## SiO2 (amorphous, Si-CH3 surface density 4.1/nm²), MoCl5 adsorbed, 1.45 nm² cell
transition-state theory on optB88-vdW//r²SCAN+rVV10 results
remark: not checked against measurements; one patch of a glass that a learned potential made; the slab may have a lower form
Arrhenius activation energy of molecular desorption at 250 °C: 0.59 eV
log10 of the rate coefficient for molecular desorption in s⁻¹ at 150 °C: 9.6
log10 of the rate coefficient for molecular desorption in s⁻¹ at 250 °C: 11.0
log10 of the rate coefficient for molecular desorption in s⁻¹ at 350 °C: 11.9
log10 of the rate coefficient for molecular desorption in s⁻¹ at 450 °C: 12.5